Simulation summary

tantalum disulphide (TaS2), atomically thin sheet, two layers, parallel, S over S | PBE+rVV10L | work function Φ 6.0 eV